DFT results

formula & symmetry & case & functional & surface energy [J/m^2] \\
\hline
Ba$_{2}$CdP$_{2}$ & Cmc2$_{1}$ & (100) face, slab thickness = 8.9 Å & PET-OMAD-S (machine-learned potential) & 0.76 \\